Calculated properties

| crystal | space group | case | method | remark | result |
|---|---|---|---|---|---|
| Co2Ni3Si10 | No. 139 | - | PBEsol+DMFT | - | largest lasting moment of a d shell in the paramagnet 0.038 μB; largest instantaneous moment of a d shell 1.280 μB |
| rhombohedral LaGaO3 | No. 167 | neutral v_Ga, periodic cell with 30 atoms | PBEsol | - | net spin moment of the cell 3 μB; largest spin moment on one atom 0.318 μB |
| CoAu5 | No. 123 | (110) facet, 8.1 Å thick layer | r2SCAN | - | net moment 0.36 μB per atom |
| CaMgRu2O6 | No. 149 | - | r2SCAN | not the ground state | net moment 0.23 μB per atom |
| Cd2Zn3Se2Te3 | No. 8 | - | HSE06 | - | calculated band gap 1.73 eV |
| Y4Cu3Zn | No. 123 | - | r²SCAN+rVV10 | - | volume 20.9 Å³ per atom |
| Cs2LiRhCl6 | No. 164 | Br_Cl, substitution level 1/18 | MACE-MPA-0+D3(BJ) (machine-learned potential) | - | substitution energy 0.34 eV |
| Y10Ga3Bi3 | No. 189 | Lu_Y (next to 3 Bi, 2 Ga and 10 Y), substitution level 1/20 | SevenNet-0 (machine-learned potential) | - | substitution energy 0.22 eV |
| InSiTe3 | P-31m | sheet, 2 layers | r²SCAN+D4 | - | electron affinity 4.46 eV |
| Bi2Pd | No. 205 | neutral Bi_Pd, periodic cell with 24 atoms | r2SCAN | - | mean outward shift of the defect site's first shell of neighbours 0.277 Å; largest shift of a host atom 0.278 Å |
| SrWO4 | No. 15 | Au_W, substitution level 1/4 | HSE06 | doubtful | calculated widest gap near the Fermi level 1.476 eV |
| VTe2 | No. 164 | Ti_V, substitution level 1/9 | rev-vdW-DF2 | - | substitution energy -1.26 eV |
| TiTaNiAu | P4mm | - | r²SCAN+rVV10 | - | density of states within about 0.2 eV of the Fermi level 0.467 states/eV per atom; mean Fermi velocity 4.604 10⁵ m/s |
| InBi2Se4 | No. 55 | - | SG4 | - | density of states within about 0.4 eV of the Fermi level 0.280 states/eV per atom |
| BaCaGeS4 | No. 11 | Cl_S (site 1 of 3), substitution level 1/16 | PBEsol | - | net spin moment of the cell 1 μB; largest spin moment on one atom 0.197 μB |
| Co2Ag2Cu | No. 160 | neutral v_Co (next to 6 Ag and 6 Co), 35 atoms per supercell, pure elements as reference | PBEsol | - | defect formation energy 0.60 eV |